DFT results

BaRa3Pd2O6 (C2)
functional: PET-MAD-S 1.6 (machine-learned potential)
remark: doubtful: the cell and its end members may not have kept one structure
mixing energy relative to Ra2PdO3 and Ba2PdO3 in the Immm structure: -14.95 meV per atom

BaRaPdO3 (C2/c)
functional: r2SCAN meta-GGA
remark: doubtful: the cell and its end members may not have kept one structure
mixing energy relative to Ra2PdO3 and Ba2PdO3 in the Immm structure: 5.582 meV per atom